Calculated properties

| compound | space group | system | method | result |
|---|---|---|---|---|
| orthorhombic Mg2ZnO3 | Cmmm | - | r²SCAN | lattice constant a 4.228 Å; lattice constant b 12.69 Å; lattice constant c 4.225 Å |
| CsCl-type CoSi | - | Zn(Si) defect, 1 in 16 | PET-OMat-S (machine-learned potential) | substitution energy -0.09 eV |
| tetragonal YCoSi | P4/nmm | - | GGA-PBEsol | bulk modulus 102 GPa |
| V2MoPd | - | slab cut parallel to the (110) plane, about 11 Å thick, with Pt for the outermost Pd | HSE | work function 4.52 eV |
| LaAuGaAl2 | Imm2 | - | PET-OMat-S (machine-learned potential) | formation energy -0.65 eV per atom |
| rhombohedral HgZn3S3Se | R3m | V(Se)^0 defect (next to 4 Zn), 48-atom cell, from the pure elements | GGA-PBEsol | formation energy 3.48 eV |
| monoclinic Ba3Zn4Ga2 | C2/m | V(Ga)^0 defect, 27-atom cell | GGA-PBEsol | density of states within about 0.4 eV of the Fermi level 0.858 states/eV per atom |
| Ca4Al2N | - | slab cut parallel to the (110) plane, about 8 Å thick (on the ordered crystal's own axes), with Sr for the outermost Ca | GGA-PBEsol | work function 2.52 eV |